* rhombohedral LaYAl2O6 (R32), Pb_{Al}, substituted fraction x = 1/8: PBEsol substitutional energy 8.9 eV